lanthanum ruthenium iodide (La₃RuI₃) (P2₁/m, No. 11), r2SCAN-relaxed structure, b < a < c
functional: PBEsol + Boltzmann transport with a constant mean free path
remark: not checked against measurements; without dispersion, so weakly bound layers or chains may lie too far apart; its Fermi surface is small, so slight doping could change this greatly; it has a gap, or nearly one, in some functional, so may be no metal
transverse orbital magnetoresistance Δρ/ρ at Bλ = 100 T nm (averaged over three axes): 6.5 %
transverse orbital magnetoresistance Δρ/ρ at Bλ = 1000 T nm (averaged over three axes): 130 %
orbital contribution to the longitudinal magnetoresistance at Bλ = 100 T nm, averaged over x, y and z: 4.1 %
orbital contribution to the longitudinal magnetoresistance at Bλ = 1000 T nm, averaged over x, y and z: 35 %

InGaZnO₄ (amorphous, quench rate = 270 K/ps), Ga atom (bonded to 4 O at 1.83 to 1.89 Å), melt-quench model no. 1, without defects
functional: r2SCAN with semicore states
remark: such values missed their lab check; a learned potential made the glass; the sign means little, as η is near 1
⁷¹Ga QCC (C_Q): 14.0 MHz

zinc-blende SiGe, sulfur atom occupying a silicon lattice site, an ordered alloy, charge 0, atom: Si with 4 Ge at 2.39 to 2.41 Å, 3.9 Å from the defect
functional: PBEsol ΔSCF on r2SCAN geometries
remark: such values missed their lab check; one k-point can split like atoms by about 0.3 eV; the frozen core may make Si's shifts 10 to 20% too large
Si 2p core-level shift relative to the perfect crystal: 0.08 eV

antipolar Pbca ZrO₂ co-doped with 6.25% Y and 3.12% Ti on the cation sublattice and charge-compensated by 1.56% vacancies on the O sublattice, fully relaxed Zr₂₉Y₂TiO₆₃ supercell, one special quasi-random structure
functional: HSE06 on r2SCAN+rVV10 geometries
remark: not checked against measurements
energy difference from the polar Pca2_1 phase, E − E(Pca2_1): -5.4 meV per formula unit

molybdenum silicide (Mo₅Si₃) (I4/mcm, No. 140), nitrogen interstitial
functional: r2SCAN + defect scattering theory
remark: not checked against measurements
Tr(Δρ0)/(3c) (c → 0): 37.0 μΩ cm per at.%
a-axis residual resistivity per atomic percent in the dilute limit: 35.1 μΩ cm per at.%
Δρ0,c per at.% in the dilute limit: 41.0 μΩ cm per at.%

isolated neutral Al–Y diatomic system, lowest-lying state found, unrestricted orbitals
functional: scalar-relativistic PBE0
remark: unlike r2SCAN's
net number of unpaired spins at a separation of 2.2 Å: 4

alpha-Al₂O₃, copper interstitial, charge +2, spin 1/2, about Ci symmetry, nucleus: Al with 6 O at 1.82 to 2.08 Å, 2.84 Å from the atom with the most spin, mean of 2 alike
functional: hybrid DFT (HSE06)
remark: the isotropic part lacks core polarization
smallest-magnitude principal value of the ²⁷Al hyperfine tensor: -0.56 MHz
intermediate-magnitude principal component of A(²⁷Al): -2.57 MHz
largest-magnitude principal value of the ²⁷Al hyperfine tensor: -2.73 MHz

HfSiO₄ glass, one N2 molecule, single-cell bottleneck, center-to-nearest-atom distance 1.55 Å in the pristine glass, closest approach 2.42 Å between N and O
functional: r2SCAN+rVV10
remark: not checked against measurements; a learned potential made the glass; bonds of the glass change; what the saddle joins is unconfirmed; the top is approximate, as no saddle converged
permeation energy barrier ΔE_perm (top of the easiest pathway through the glass, with the free gas as zero): 1.83 eV
migration barrier from the lowest-energy site to the highest saddle point on the most favorable path through the glass: 1.86 eV
ΔE_ZPE for the barrier to permeation: 0.05 eV

the reaction cyclo[CH2CHCHCHCHCH]* → C6H6* + H* on Rh(211)
functional: r2SCAN+rVV10//rev-vdW-DF2
remark: the same calculation in rev-vdW-DF2 missed its lab check; the slab's lower magnetic state isn't used
energy barrier for the surface reaction from the adsorbed initial state: 0.34 eV

amorphous indium gallium zinc oxide with an atomic ratio of In:Ga:Zn = 1:3:2, Zn atom (bonded to 4 O at 1.89 to 2.07 Å), melt-quench model no. 7, without defects
functional: r2SCAN with semicore states
remark: such values missed their lab check; a learned potential made the glass
⁶⁷Zn quadrupole coupling C_Q (eQV_zz/h): -19.2 MHz

the head-to-tail 90° domain wall on (101) in polar orthorhombic (Pca21) ZrO2, a twin that exchanges a and c, by the operation (c,b,a)
functional: HSE06 on r2SCAN+rVV10 geometries
remark: not checked against measurements
calculated electronic band gap (of a single domain, on the supercell's k-mesh): 5.52 eV
calculated electronic band gap (with the walls, on the supercell's k-mesh): 5.40 eV
VBM shift relative to a single domain: 0.03 eV
conduction band edge relative to a single domain's: -0.10 eV
size of the potential step across the wall: 0.18 eV

yttrium bismuth oxide (Y₂BiO₂) (I4/mmm, No. 139), r²SCAN geometry
functional: LAK + Boltzmann transport with a constant mean free path
remark: the same calculation in r2SCAN missed its lab check; may not be converged; so anisotropic that a polycrystal's value can lie far from the mean; numerically unsure, as it hardly conducts in one direction
ordinary RH at 295 K (H ∥ a, low-field limit, negative if electron-like): -4.27 ×10⁻¹⁰ m³/C
normal Hall coefficient at 295 K in a weak magnetic field parallel to c (negative for n-type conduction): 0.008 ×10⁻¹⁰ m³/C
direction-averaged ordinary low-field Hall coefficient RH at 295 K (negative for electrons): -2.84 ×10⁻¹⁰ m³/C

the aqueous half-reaction [VOF3(H2O)2] + e⁻ ⇌ [VOF3(H2O)]⁻ + H2O
functional: ωB97M-V/SMD//B3LYP-D4 with 12 explicit outer waters
remark: the method's mean absolute error on like measurements is 0.19 V
E°_red (vs. SHE): 1.26 V

gas-phase dissociative ionization e⁻ + InMe(NHMe) → In(NHMe)⁺ + CH3 + 2 e⁻
functional: B2GP-PLYP-D3(BJ)//ωB97X-D3(BJ)
remark: not checked against measurements
thermodynamic energy threshold E_thr at 0 K: 7.97 eV

gaseous Co(CH3N(CH3)CH2CHN(CH3)CH3)Cl2
functional: PW6B95-D3(BJ)//ωB97X-D3(BJ)
remark: spin-contaminated
energy of the quintet relative to the triplet: 35.6 kJ/mol

the reaction cyclo[CH(O)CH2CH2CHCHCH]* → cyclo[CCH(O)CH2CH2CHCH]* + H* on Ru(10-11)
functional: harmonic transition-state theory on RPBE//rev-vdW-DF2
log₁₀ of the forward rate constant kf (s⁻¹) at 200 °C: 9.2
log₁₀ of the forward rate constant kf (s⁻¹) at 300 °C: 9.9
log₁₀ of the forward rate constant kf (s⁻¹) at 400 °C: 10.4
lg(k_rev/s⁻¹) at 300 °C, site-normalised, unit coverages: 7.9

single-layer HfS₂ capped with an oppositely oriented PtSe₂ monolayer in the AbC BaC arrangement, atomic planes listed from the bottom, A/B/C for anions, layers strained to share one in-plane unit cell
functional: optB86b-vdW
remark: not checked against measurements
change in electrostatic potential from the bottom vacuum to the top vacuum: -114.9 mV
interlayer shear mode frequency in the rigid-layer approximation: 11.5 cm^-1
layer-breathing phonon frequency with the layers treated as rigid: 26.1 cm^-1

bare (110) face of RuAl, Si atom (in C2H6Si; bonded to 2 C, and to 2 Ru of the surface) of reacted SiMe2Cl2 (split into C2H6Si (on Ru) and 2 × Cl (on Al and Ru)), θ = 1.00 nm⁻²
functional: r2SCAN ΔSCF on r2SCAN+rVV10 geometries
remark: not checked against measurements; other products may be lower
core-level Si 2p3/2 binding-energy shift (relative to Si bonded to 2 C and 2 Cl in gaseous SiMe2Cl2, after adding the adsorbate-free surface's work function): -4.17 eV
initial-state part of the Si 2p3/2 shift (relative to Si bonded to 2 C and 2 Cl in gaseous SiMe2Cl2, after adding the adsorbate-free surface's work function): -1.10 eV
final-state (screening) part of the Si 2p3/2 shift (relative to Si bonded to 2 C and 2 Cl in gaseous SiMe2Cl2, after adding the adsorbate-free surface's work function): -3.07 eV

gallium nitride (GaN) (P6₃mc, No. 186), Zn solute atom at an Ga lattice site near the I1 SF on (0001), charge state -1
functional: HSE06 on r2SCAN geometries
remark: not checked against measurements
dopant segregation energy at the site closest to the fault plane, taken from the side of the polar fault with the lower dopant energy, negative values meaning segregation is favored: 0.075 eV
minimum segregation energy over sites near the planar fault, for the side of the polar fault on which the defect has the lower energy, negative if bound to the fault: -0.004 eV

Ti2AlN (P63/mmc), interstitial Co
functional: DFT (r2SCAN)
remark: not checked against measurements
heat of solution of Co from bulk cobalt: 1.46 eV

hafnium zirconium oxide (HfZrO₄) (Pc, No. 7), magnesium atom occupying a hafnium lattice site, spin state with total moment 1 μB for defect charge -1 and 0 μB for defect charge -2
functional: DFT (r2SCAN)
remark: one charge is never the lowest (negative U); the host also self-traps holes; from an extrapolated curve; such barriers missed their lab check, and real ones can be far lower
classical activation energy for hole capture at charge -2, from the CC diagram: 0.06 eV
Marcus barrier for hole capture in charge state -2: 0.09 eV

a-HfO₂ slab with 6.7 surface OH per nm², tetrakis(tert-butoxo)hafnium adsorbed on a full inhibitor layer of trimethoxy(propyl)silane (bound by Si(nPr)(OMe)3 + H* → SiC5H13O2* + CH4O; 2.5 per nm²), less one molecule per cell,, cell footprint 1.19 nm²
functional: transition-state theory on r2SCAN+rVV10
remark: not checked against measurements; crowded by its periodic images; one patch of a glass that a learned potential made; with estimated vibrations
Arrhenius desorption activation energy of the intact molecule at 250 °C: 1.04 eV
log10(ν_des / s⁻¹) for desorption of the intact molecule at 250 °C: 20.8
log10 of the molecular desorption rate constant in s⁻¹ at 150 °C: 8.5
log10 of the molecular desorption rate constant in s⁻¹ at 250 °C: 10.8
log10 of the molecular desorption rate constant in s⁻¹ at 350 °C: 12.4

gaseous VBr, name: vanadium monobromide
functional: ωB97M-V without VV10//ωB97X-D3(BJ)
remark: not checked against measurements
mean electronic polarisability at zero frequency: 12.6 Å³

bare GaAs(110), Cl atom (bonded to Ga of the surface) of reacted HCl (split into Cl (on Ga) and H (on As)), coverage 0.74 per nm²
functional: PBEsol ΔSCF on r2SCAN+rVV10 geometries
remark: not checked against measurements; other products may be lower
Cl 2p3/2 BE shift (reference: Cl attached to H in HCl vapor): -4.70 eV

first intermediate in the aqueous cleavage of the Ge-Sn bond of Ge(OH)3-SnH3 (a cluster model of GeSn) by water, 3 further explicit waters, in pure water, associative path; at this point: adduct
functional: B3LYP-D4/C-PCM
Ge-Sn bond distance (bond to the leaving group): 2.633 Å

Cu (Fm-3m), O-P pair (interstitial O and P on Cu's site), 108-site supercell, 1.64 Å apart, sharing no host neighbours, O beside 4 Cu
functional: RPBE on rescaled r2SCAN geometries
remark: not checked against measurements
pair binding energy (positive when binding is favorable): 0.555 eV

magnesium oxide (MgO), scandium atom occupying a magnesium lattice site, lowest-energy structure taken separately for each charge
functional: DD-r2SCAN
remark: not checked against measurements
relaxation volume ΔV_rel of the 0 charge state: 6.6 Å³

Si, tungsten interstitial, spin state with total moment 1 μB for defect charge +1 and 0 μB for defect charge 0
functional: DFT (r2SCAN)
remark: the carrier changes its orbital on the way; such barriers missed their lab check, and real ones can be far lower
Marcus electron-capture barrier, q = +1: 1.18 eV
Marcus barrier for hole capture in charge state 0: 0.01 eV

amorphous Ga-Zn oxide (Ga:Zn = 1:5), Zn atom (bonded to 4 O; 3.19 Å from the defect) at an O vacancy (charge +2; the missing O was bonded to 1 Ga and 3 Zn; nearest metals Zn at 2.3 Å, Zn at 2.4 Å, Ga at 2.7 Å, Zn at 2.7 Å and Zn at 3.2 Å)
functional: DFT (r2SCAN)
remark: such values missed their lab check; a learned potential made the glass
⁶⁷Zn quadrupole coupling C_Q (eQV_zz/h): -11.2 MHz
quadrupolar asymmetry: 0.23

the gas-phase dissociative ionization e⁻ + GePhCl3 → GeCl3⁺ + Ph + 2 e⁻
functional: PBE0-D3(BJ)//ωB97X-D3(BJ)
remark: not checked against measurements
thermodynamic energy threshold E_thr at 0 K: 12.14 eV

t-phase ZrO₂ (P42/nmc) with 18.8% Cr (cation-site basis) and 4.69% compensating O vacancies (O-site basis), fully relaxed Zr₂₆Cr₆O₆₁ supercell, one special quasi-random structure
functional: DFT (LDA)
remark: the same calculation in r2SCAN+rVV10 missed its lab check; the tetragonal cell is distorted, and is tetragonal only on average; the gap is narrow, which makes responses unsure
mean static k value at fixed strain: 30.3
lowest principal static dielectric constant at constant strain: 24.0
second-largest principal static permittivity at constant strain: 25.1
largest principal static dielectric constant at fixed strain: 41.8

(101) face of alpha-cristobalite SiO₂ carrying 4.9 hydroxyls per square nanometre as single silanols, N atom (in H2MgN; bonded to 2 H and Mg) of the adsorbed product of the step O-Mg(C5H5)* + NH3 → O-Mg(NH2)* + CpH (earlier: MgCp2 binds at O-H and loses Cp as CpH), θ = 0.61 nm⁻²
functional: r2SCAN ΔSCF on r2SCAN+rVV10 geometries
remark: its lab check passed, but had no case like this; the product may have lower forms
BE(N 1s) relative to E_vac of the surface prior to adsorption (single-line experimental calibration): 402.34 eV